Compound  System  Theory  Mean Co-O bond length [Å]  Mean Co-N bond length [Å]  Shortest intermolecular F-H contact [Å]  Shortest intermolecular F-F contact [Å]  Shortest intermolecular O-H contact [Å]  Shortest intermolecular Co-C contact [Å]
solid Co(C8H7F3NO2)2 (C8H7F3NO2 has SMILES Cc1nc(C=C([O-])C(F)(F)F)oc1C)  P21/c molecular crystal with 4 formula units in the primitive unit cell  rev-vdW-DF2  1.934  1.948  2.38  2.65  2.49  3.57